Within HSE06 hybrid DFT, Li2HfO3 (C2/c) is found to have a computed band gap of 6.02 eV.
Within r2SCAN meta-GGA, BaScSe2F (P4/mmm) is found to have a first-neighbor distance r(Sc–F) of 2.08 Å, a first-neighbor distance r(Sc–Se) of 2.68 Å and a first-neighbor distance r(Ba–Se) of 3.39 Å.
Within r²SCAN+U, NiWO4 (P21/c) is found to have an average net Bader charge per Ni atom of 1.40 e, an average net Bader charge per W atom of 3.23 e and an average net Bader charge per O atom of -1.16 e.
Within r2SCAN meta-GGA, Ti2BiS (R3m) is found to have a ħω_p (intraband, unscreened) of 3.78 eV, a lowest volume plasmon energy Ep of 18.89 eV, a localized surface plasmon resonance quality factor −ε1/ε2 at 633 nm of 0.16, a percentage of solar radiation absorbed by an opaque slab of 43 %, a T_vis of a 10 nm film of 25 % and a hyperbolic bandwidth of 0.00 eV.